Formula	Symmetry	Theory	Worst-axis resistivity scaling figure of merit ρ_0 × λ [×10⁻¹⁶ Ω m²]
Er5Au2Sb (erbium gold antimonide)	I4/mcm	r²SCAN	31.3